| Crystal | Space group | Method | Remark | Energy of formation [eV/atom] |
|---|---|---|---|---|
| CaTaGe | P4/nmm | DFT-HSE06 | doubtful: it includes the strain energy of another functional's geometry | -0.46 |